r2SCAN predicts that Y₃Rh₇Si₄ (C2/m, #12) has an interband contribution to ε2 at 3 eV of 13 and an interband contribution to ε2 at 5 eV of 6.7.
r2SCAN predicts that Pd₁₂InSb₃ (P4/mmm, #123) has a real part ε1 of the complex permittivity for 633 nm light of -6.6 and an ε″(633 nm) of 34.
r2SCAN predicts that PdInSn (Fmmm, #69) has a density of states at the Fermi energy including spin-orbit interaction of 0.38 per eV per atom.
r2SCAN predicts that Cu2CdGeSe4 (Pc) has a per-atom electron population of the occupied Ge(4p) states of 2.2, a per-atom electron population of the occupied Se(4p) states of 4.7 and a Se 4p-band center vs. VBM (occupied states) of -3.67 eV.
r2SCAN gives Na₄Sn₂Si₃O₁₂ (R-3c, #167) a mean Bader charge on sodium atoms of 0.89 e, a mean Bader charge on tin atoms of 2.70 e, a mean Bader charge on silicon atoms of 3.32 e and a mean Bader charge on oxygen atoms of -1.58 e.
r2SCAN predicts that Ti₂WCo (P4/mmm, #123) has a Co-site Vzz of -3.94 ×10²¹ V/m², an asymmetry parameter of the electric field gradient at Co of 0.00, an absolute value of the nuclear quadrupole coupling constant of cobalt of 40.1 MHz and a highest pure quadrupole resonance frequency of cobalt of 8.58 MHz.
r2SCAN gives Ni₂PtSn (P4/mmm, #123) a perceptual lightness L* of 85, a color coordinate a* of -2, a b* coordinate in CIELAB colour space of 11 and a CIELAB chroma of 12.
r2SCAN gives AgScS₂ (R3m, #160) a VB1–VB2 splitting of 0.00 eV.